Task: estimate the optB86b-vdW result for the (001) surface plane of Ta6RhPt5 (Immm) (17.8 Å thick) (remark: doubtful: it includes the strain energy of another functional's geometry).
Answer: surface energy 2.9 J/m^2

Task: estimate the PET-OMat-S (machine-learned potential) result for the (11-20) surface plane of Sr6Pt2Au (P-31m) (7.4 Å thick).
Answer: surface energy 0.4 J/m^2

Q: What does r2SCAN give for the (001) surface plane of RuNiAl (Cmcm) (9.4 Å thick) (remark: doubtful: it includes the strain energy of another functional's geometry)?
A: The surface energy is 2.2 J/m^2.

Task: estimate the r2SCAN result for the (010) surface plane of ordered LaP0.8As0.2 (Immm) (12.0 Å thick).
Answer: surface energy 0.7 J/m^2

Q: What does r2SCAN give for the (11-20) surface plane of Au3Ag (P-6m2) (7.1 Å thick)?
A: The surface energy is 1.1 J/m^2.

Task: estimate the HSE06 result for the (010) surface plane of Sc2S2Te (Immm) (7.6 Å thick).
Answer: surface energy 0.4 J/m^2

Q: What does HSE12s give for the (10-10) surface plane of Hf6AgSb2 (P-62m) (13.3 Å thick) (remark: doubtful: it includes the strain energy of another functional's geometry)?
A: The surface energy is 1.8 J/m^2.

Task: estimate the MEAM (force field) result for the (001) surface of Nb8Fe (Fmmm) (20.5 Å film).
Answer: surface energy 2.3 J/m^2

Q: What does PBEsol give for the (11-20) surface plane of YAuSi (P63mc) (10.6 Å thick)?
A: The surface energy is 1.5 J/m^2.

Task: estimate the MS1 result for the (11-20) surface of MgZn3S3Se (P3m1) (9.7 Å film) (remark: doubtful: it includes the strain energy of another functional's geometry).
Answer: surface energy 0.4 J/m^2

Task: estimate the PBEsol result for the (010) surface plane of CoIn2 (Fddd) (4.7 Å thick).
Answer: surface energy 1.1 J/m^2

Q: What does PBEsol give for the (101) surface of Zr2Nb2Pd (I4/mmm) (6.5 Å film)?
A: The surface energy is 2.4 J/m^2.